Task: estimate the transition-state theory on r2SCAN+rVV10 result for the reaction PH3(g) → PH2* + H* (dissociative adsorption) at the two atoms of the upper terrace's last dimer (bare Si and bare Si) on clean Si(001)-(2×1) surface with rebonded SB step edges (periodic surface cell, 4.73 nm²) (remark: this method missed its lab check on barriers; a bare dimer is flat rather than buckled in some state; the steps were kept buckled, though a level form with spins is lower in some methods).
Answer: log10 r (r in s⁻¹ per free site), from the gas phase at 1 Torr and 600 °C 4.5, log10 r (r in s⁻¹ per free site), from the gas phase at 1 Torr and 800 °C 4.2, log10 r (r in s⁻¹ per free site), from the gas phase at 1 Torr and 1000 °C 4.0, common logarithm of the rate constant in s⁻¹ for the adsorbed reactant to cross the barrier at 400 °C 6.5, common logarithm of the rate constant in s⁻¹ for the adsorbed reactant to cross the barrier at 600 °C 7.8 and common logarithm of the rate constant in s⁻¹ for the adsorbed reactant to cross the barrier at 800 °C 8.7

Task: estimate the transition-state theory on HSE06-D3(BJ)//r2SCAN+rVV10 with a CCSD(T) cluster correction result for the etch step (*O)SiF3 + COF2(g) → *OCOF + SiF4(g) (COF2 breaking the last Si-O back bond; once the site has reacted with 2 HF) on α-cristobalite SiO2(101) with 4.9 F per nm² (1.63 nm² cell) (remark: r2SCAN+rVV10 missed its lab check on barriers).
Answer: log₁₀ of the barrier-crossing rate (s⁻¹ per free site) from the gas phase at 25 °C and 1 Torr -34.3, log₁₀ of the barrier-crossing rate (s⁻¹ per free site) from the gas phase at 250 °C and 1 Torr -19.8, log₁₀ of the barrier-crossing rate (s⁻¹ per free site) from the gas phase at 600 °C and 1 Torr -11.9, log10 of the rate constant in s⁻¹ for passage from the adsorbed state through the TS at 25 °C -28.9, log10 of the rate constant in s⁻¹ for passage from the adsorbed state through the TS at 250 °C -12.3 and log10 of the rate constant in s⁻¹ for passage from the adsorbed state through the TS at 600 °C -3.4

Q: What does transition-state theory on r2SCAN+rVV10 give for the etch step (*Ge)(*GeH)(*Si)Si(OH) + H2O(g) → (*Ge)(*GeH)Si(OH)2 + *SiH (H2O breaking the Si-Si back bond) on Si₀.₅Ge₀.₅(100) surface with OH on the Si atom and H on the Ge atom of every dimer, on alternating sides of the dimer row (target Si bound before the step to O at 1.66 Å, another Si at 2.36 Å and two Ge neighbours at 2.40 and 2.47 Å, 2.36 Å bond severed, in-plane cell area 1.22 nm²) (remark: this method missed its lab check on barriers; one random arrangement of the alloy)?
A: The log₁₀ of the barrier-crossing rate (s⁻¹ per free site) from the gas phase at 25 °C and 1 Torr is -15.6, the log₁₀ of the barrier-crossing rate (s⁻¹ per free site) from the gas phase at 250 °C and 1 Torr is -8.2, the log₁₀ of the barrier-crossing rate (s⁻¹ per free site) from the gas phase at 600 °C and 1 Torr is -4.2, the log10 of the rate constant in s⁻¹ for passage from the adsorbed state through the TS at 25 °C is -15.3, the log10 of the rate constant in s⁻¹ for passage from the adsorbed state through the TS at 250 °C is -3.5 and the log10 of the rate constant in s⁻¹ for passage from the adsorbed state through the TS at 600 °C is 2.7.